Q: What does PBEsol give for Mn5Si (P4/mmm)?
A: The formation energy is -0.18 eV/atom.

Q: What does r2SCAN give for CdZn₄Se₄Te (Imm2, #44)?
A: The computed smallest direct gap is 1.209 eV.

Q: What does HSE06 give for an In_Mg center (site 2 of 4) in Mg₄Cd₄Se₅Te₃ (Pm, #6) (site fraction 1/8)?
A: The computed widest gap near the Fermi level is 1.081 eV and the computed gap between filled and empty levels is 0.000 eV.

Q: What does TM give for a Ga_Hg center in mercury tetraborate (HgB₄O₇) (Pmn2₁, #31) (site fraction 1/4) (remark: doubtful: it includes the strain energy of another functional's geometry)?
A: The substitution energy is -0.91 eV.

Task: estimate the r2SCAN result for an As_Ge center in Ge₂N₂O (Cm, #8) (site fraction 1/12).
Answer: computed widest gap near the Fermi level 1.591 eV and computed gap between filled and empty levels 0.765 eV

Task: estimate the SevenNet-l3i5 (machine-learned potential) result for InBi3Te4 (I4/mmm).
Answer: volume 34.2 Å³/atom

Q: What does HSEsol give for Ga substituting for Sn in InSnSb (P3m1) (11.1% Ga)?
A: The density of states within about 0.4 eV of the Fermi level is 0.360 states/eV per atom.

Task: estimate the r2SCAN result for a neutral C vacancy (next to 6 Zr) in Hf2Zr3C2N3 (Cm) (30-atom cell, from the pure elements).
Answer: formation energy 1.96 eV

Task: estimate the HSE06 result for Zr3SnO8 (I-42m).
Answer: volume 11.3 Å³/atom

Q: What does PBEsol give for Mg₅Ag₄Cu (P4/mmm, #123)?
A: The bulk modulus is 74 GPa.

Task: estimate the r2SCAN result for MgZn₆Se₇ (R3m, #160).
Answer: lattice constant a 4.029 Å and lattice constant c 69.33 Å

Q: What does PBEsol give for a Pb_Se⁰ center (site 4 of 4) in MgPb₂Se₃ (P3̄m1, #164) (48 atoms/cell) (remark: doubtful)?
A: The net spin moment of the cell is 0.333 μB and the largest spin moment on one atom is 0.092 μB.

Q: What does PBEsol+D3(BJ) give for the (101̄0) surface of bismuth (Bi) (P6₃/mmc, #194) (film 9.3 angstroms in thickness) (remark: doubtful)?
A: The density of states within about 0.2 eV of the Fermi level is 0.213 states/eV per atom.

Q: What does vdW-DF-cx give for a thin film exposing the (0001) face of Mn₂Ga₂Si (ca. 10 Å thick, in the ordered crystal's own setting, outermost Ga sites occupied by In)?
A: The net magnetic moment is 0.79 μB/atom.

Q: What does r2SCAN+rVV10 give for a Rh_In center in orthorhombic perovskite lanthanum indate (site fraction 1/8) (remark: doubtful: it includes the strain energy of another functional's geometry)?
A: The substitution energy is 2.26 eV.

Task: estimate the HSE06 result for a V_S⁰ center (site 3 of 5) in a sheet of Pt₃TeS₅ (27 atoms/cell).
Answer: height between the outermost atoms 2.871 Å, mean outward shift of the defect site's first shell of neighbours -0.036 Å and largest shift of a host atom 0.117 Å

Q: What does rVV10 give for a Tl_In center in ordered In₀.₅Ga₀.₅Se (Pmma, #51) (site fraction 1/8)?
A: The substitution energy is 0.71 eV.

Task: estimate the r2SCAN result for Fe4PtPd3 (Cmmm).
Answer: density of states within about 0.4 eV of the Fermi level 0.599 states/eV per atom, spin polarisation near the Fermi level -56.97 % and largest spin moment on one atom 3.174 μB

Task: estimate the PBEsol result for an Arᵢ⁰ center in Zr₃WN₆ (Cmc2₁, #36) (40 atoms per supercell, pure elements as reference).
Answer: formation energy 7.20 eV

Task: estimate the HISS result for Cu2ZnSnSe4 (I-42m).
Answer: computed gap between filled and empty levels 1.020 eV

Q: What does LDA give for a sheet of ZnBi2F12 (remark: doubtful)?
A: The computed widest gap near the Fermi level is 3.799 eV.

Task: estimate the HSE06 result for Co substituting for Ru in RuTlF6 (R-3) (1 in 4).
Answer: computed gap between filled and empty levels 0.808 eV, net spin moment of the cell 11 μB and largest spin moment on one atom 1.894 μB

Task: estimate the r2SCAN+D3(BJ)-ATM result for an Ag_Bi center in Bi₂Si₃O₉ (P6₃/m, #176) (site fraction 1/4).
Answer: computed widest gap near the Fermi level 3.738 eV and computed gap between filled and empty levels 0.447 eV

Task: estimate the HSEsol result for YHf₅N₆ (0 1 0) (C2/m, #12) (film 14.5 angstroms in thickness) (remark: doubtful: it includes the strain energy of another functional's geometry).
Answer: surface energy 3.44 J/m2